First-principles data

With DFT-LDA, we obtain for Al3ScGaN5 (space group P1, triclinic) (remark: doubtful: it includes the strain energy of another functional's geometry) an energy of mixing from GaAl4N5 and GaSc4N5 in the I-4 structure of 34.38 meV/atom.